{"formula": "(100)-oriented C54 RuAl2 surface", "case": "8.2 Å film", "xc": "r2SCAN meta-GGA", "mean distance to the closest neighbouring atom [angstrom]": 2.486, "slab thickness d between the centres of the outermost atoms [angstrom]": 7.156, "shortest interatomic contact [angstrom]": 2.430}
{"formula": "(110)-oriented CsCl-type YbIr surface", "case": "9.3 Å film", "xc": "r2SCAN meta-GGA", "mean distance to the closest neighbouring atom [angstrom]": 2.832, "slab thickness d between the centres of the outermost atoms [angstrom]": 7.411, "shortest interatomic contact [angstrom]": 2.769}
{"formula": "(010)-oriented CuHg2InSe4 surface", "sg": "Cm", "case": "4.2 Å film", "xc": "r2SCAN meta-GGA", "mean distance to the closest neighbouring atom [angstrom]": 2.449, "slab thickness d between the centres of the outermost atoms [angstrom]": 2.832, "shortest interatomic contact [angstrom]": 2.327}
{"formula": "Ta6Nb", "case": "(100) film, about 10 Å thick ({210} on the underlying cubic axes), with V for the outermost Ta", "xc": "DFT (PBEsol)", "mean distance to the closest neighbouring atom [angstrom]": 2.699, "thickness between the outermost atoms [angstrom]": 8.646, "nearest-neighbor distance between a substituted site and the rest of the film [angstrom]": 2.528}
{"formula": "(11-20)-oriented RbLi2BiCl6 surface", "sg": "R-3", "case": "6.6 Å film", "xc": "DFT (PBEsol)", "mean distance to the closest neighbouring atom [angstrom]": 2.456, "shortest interatomic contact [angstrom]": 2.243}
{"formula": "AgAlO2", "sg": "P63/mmc", "case": "(10-10) surface, 12.5 Å film", "xc": "HSE06 hybrid DFT", "mean distance to the closest neighbouring atom [angstrom]": 1.940, "slab thickness d between the centres of the outermost atoms [angstrom]": 12.05, "shortest interatomic contact [angstrom]": 1.825}
{"formula": "(110)-oriented VNi2Zn surface", "sg": "P4/mmm", "case": "3.6 Å film", "xc": "r2SCAN meta-GGA", "mean distance to the closest neighbouring atom [angstrom]": 2.431, "slab thickness d between the centres of the outermost atoms [angstrom]": 2.057, "shortest interatomic contact [angstrom]": 2.399}
{"formula": "(110)-oriented PdNiSb surface", "sg": "F-43m", "case": "4.1 Å film", "xc": "r2SCAN meta-GGA", "mean distance to the closest neighbouring atom [angstrom]": 2.486, "slab thickness d between the centres of the outermost atoms [angstrom]": 2.072, "shortest interatomic contact [angstrom]": 2.477}
{"formula": "(11-20)-oriented InGa2B2Sb5 surface", "sg": "R3m", "case": "8.2 Å film", "xc": "r2SCAN meta-GGA", "mean distance to the closest neighbouring atom [angstrom]": 2.431, "slab thickness d between the centres of the outermost atoms [angstrom]": 7.534, "shortest interatomic contact [angstrom]": 2.246}
{"formula": "(11-20)-oriented TlPtAsO6 surface", "sg": "P312", "case": "7.6 Å film", "xc": "HSE06 hybrid DFT", "mean distance to the closest neighbouring atom [angstrom]": 1.867, "slab thickness d between the centres of the outermost atoms [angstrom]": 6.917, "shortest interatomic contact [angstrom]": 1.708}
{"formula": "(010)-oriented magnesium orthosilicate surface", "sg": "Fddd", "case": "4.7 Å film", "xc": "HSE06 hybrid DFT", "mean distance to the closest neighbouring atom [angstrom]": 1.726, "slab thickness d between the centres of the outermost atoms [angstrom]": 4.136, "shortest interatomic contact [angstrom]": 1.592}
{"formula": "(010)-oriented TiNiAl6 surface", "sg": "C2/m", "case": "3.9 Å film", "xc": "DFT (PBEsol)", "mean distance to the closest neighbouring atom [angstrom]": 2.494, "slab thickness d between the centres of the outermost atoms [angstrom]": 2.489, "shortest interatomic contact [angstrom]": 2.414}